DFT results

| compound | space group | system | method | adsorption energy of whole H2 in r2SCAN [eV] |
|---|---|---|---|---|
| Hf2TiO6 | Pbcn | (311) surface | r²SCAN | -0.26 |
| KIr3O6 | Cmcm, No. 63 | (0 0 1) facet | r²SCAN | -0.10 |
| Y3ScO6 | Ia-3, No. 206 | (1 1 1) facet | r²SCAN | -0.12 |
| CoSbSe | Pmn21 | (110) surface | r²SCAN | -0.39 |
| Hf2SnO6 | P4_2/mnm, No. 136 | (1 1 0) facet | r²SCAN | -0.25 |
| Nb14S5 | Pnma, No. 62 | (1 0 0) facet | r²SCAN | -0.46 |
| spinel MnRh2O4 | - | (1 1 1) facet | r²SCAN | -1.02 |
| Mg2RhAgSb2 | P-42m, No. 111 | (0 0 1) facet | r²SCAN | -0.12 |
| Ti2TaC3 | P4/nmm, No. 129 | (0 0 1) facet | r²SCAN | -0.06 |
| Bi2In3O8 | C2/m, No. 12 | (1 0 0) facet | r²SCAN | -0.07 |
| LiNi2ScO4 | Cmmm, No. 65 | (0 2 1) facet | r²SCAN | -0.11 |
| Sc4TeS2 | Cmcm | (130) surface | r²SCAN | -0.21 |